Computed values

When NH2NH adsorbed on Mo(321) precovered with 3.0 (CH3)3CN per nm² (1.67 nm² cell) is calculated with RPBE//rev-vdW-DF2 (remark: the same calculation in rev-vdW-DF2 missed its lab check on clean surfaces; the layer rearranges into a lower form than its reference; the search may have missed a lower arrangement of the layer; the clean surface's cell may differ in width), the adsorption energy penalty vs. the clean surface (positive = weaker binding) is 0.76 eV.
When RhCl3 adsorbed on Rh(111) precovered with 11.9 H per nm² (1.01 nm² cell) is calculated with rev-vdW-DF2 (remark: this method missed its lab check on clean surfaces; an adsorbed state may be short-lived; it may split as it lands), the adsorption energy penalty vs. the clean surface (positive = weaker binding) is 1.14 eV.
When HCOO on MeCp-covered Ru(0001) (MeCp coverage 1.9 nm⁻²) (1.59 nm² surface supercell) is calculated with optB88-vdW//rev-vdW-DF2 (remark: the same calculation in rev-vdW-DF2 missed its lab check on clean surfaces; the clean surface's cell may differ in width), the adsorption energy penalty vs. the clean surface (positive = weaker binding) is -0.27 eV.